{"compound": "KCu₂NbSe₄", "space_group": "Ama2, no. 40", "method": "r2SCAN+rVV10", "elastic constant (C11) [GPa]": 47.5, "elastic constant (C12) [GPa]": 14.7, "elastic constant (C13) [GPa]": 12.7, "elastic constant (C22) [GPa]": 39.7, "elastic constant (C23) [GPa]": 15.8, "elastic constant (C33) [GPa]": 79.7}
{"compound": "CuIn₂SbO₆", "space_group": "R3, no. 146", "method": "r2SCAN meta-GGA", "elastic constant (C11) [GPa]": 258, "elastic constant (C12) [GPa]": 147, "elastic constant (C13) [GPa]": 77.5, "elastic constant (C33) [GPa]": 140, "elastic constant (C44) [GPa]": 37.6, "elastic constant (C14) [GPa]": -1.1}
{"compound": "SrPt₂GeSi", "space_group": "P4/nmm, no. 129", "method": "r2SCAN meta-GGA", "elastic constant (C11) [GPa]": 180, "elastic constant (C12) [GPa]": 71.4, "elastic constant (C13) [GPa]": 107, "elastic constant (C33) [GPa]": 169, "elastic constant (C44) [GPa]": 53.4, "elastic constant (C66) [GPa]": 19.9}
{"compound": "C₁₄H₁₁ClN₂O", "space_group": "P-1, no. 2", "method": "r2SCAN+rVV10", "elastic constant (C24) [GPa]": 2.5, "elastic constant (C25) [GPa]": -0.5, "elastic constant (C26) [GPa]": 0.6, "elastic constant (C34) [GPa]": -3.2, "elastic constant (C35) [GPa]": -3.8, "elastic constant (C36) [GPa]": 0.1}